r²SCAN+D3(BJ) predicts that BiTaS4 in P2/m has a Bi-site bond length averaged over the 6 nearest neighbours of 2.749 Å.

r²SCAN predicts that Ag2GaBiGeO6 in C2 has a Bi-site bond length averaged over the 6 nearest neighbours of 2.345 Å.

HSE06+D3 gives BiBr2I in C2/m a Bi-site bond length averaged over the 6 nearest neighbours of 2.942 Å.